compound & system & method & remark & result \\
\hline
isolated neutral Ag–Ta diatomic system & most stable electronic state found, E = 0 for the dissociated atoms & scalar-relativistic PBE0 & not checked against measurements; lacks spin-orbit coupling, which matters here & V(r = 1.1 Å) 151.6 eV; V(r = 1.2 Å) 96.00 eV; V(r = 1.3 Å) 61.11 eV; V(r = 1.4 Å) 39.05 eV; V(r = 1.5 Å) 24.99 eV; V(r = 1.6 Å) 15.93 eV \\
system of two uncharged V atoms in free space & most stable electronic state found, E = 0 for the dissociated atoms & scalar-relativistic CCSD(T) & not checked against measurements & V(r = 1.2 Å) 14.49 eV; V(r = 1.3 Å) 6.482 eV; V(r = 1.4 Å) 1.680 eV; V(r = 1.5 Å) -0.592 eV; V(r = 1.6 Å) -1.636 eV \\
isolated neutral Li–Ba diatomic system & most stable electronic state found, E = 0 for the dissociated atoms & scalar-relativistic r²SCAN & not checked against measurements & V(r = 1.4 Å) 11.79 eV; V(r = 1.5 Å) 8.294 eV; V(r = 1.6 Å) 5.843 eV; V(r = 1.8 Å) 2.952 eV; V(r = 2 Å) 1.543 eV; V(r = 2.2 Å) 0.823 eV \\
an isolated pair of neutral O and Cu atoms & lowest electronic state found, relative to the separate atoms & scalar-relativistic ωB97M-V & not checked against measurements & V(r = 0.9 Å) 45.14 eV; V(r = 1 Å) 25.52 eV; V(r = 1.1 Å) 13.43 eV; V(r = 1.2 Å) 6.023 eV; V(r = 1.3 Å) 1.622 eV; V(r = 1.4 Å) -0.844 eV \\